Crystal, Space group, System, Method, Electron affinity [eV]
monoclinic TiTaO4(001) surface, "P2/c, monoclinic", 10.0 Å slab, r2SCAN+rVV10, 3.69
orthorhombic BeCdSe2(010) surface, "Pmc21, orthorhombic", 13.9 Å slab, HSE06, 3.28
rhombohedral CsLaSTe(11-20) surface, "R3m, rhombohedral", 6.7 Å slab, r²SCAN, 2.20
Ga2PAs, P21/m, "(010) surface, 5.9 Å film", HSE06, 4.64